First-principles data

We ran r2SCAN+rVV10//rev-vdW-DF2 on CH3N(ads) → CH3(ads) + N(ads) on HfN(100) (Hf/N termination) (remark: not checked against measurements; the program warned about an electronic state) and found that its energy change of the surface reaction, each species adsorbed on its own is 0.21 eV.